[DFT (PBEsol)] La3YPo4 [Pm-3m] (remark: doubtful: the cell and its end members may not have kept one structure): energy of mixing from LaPo and YPo in the Fm-3m structure = 17.84 meV/atom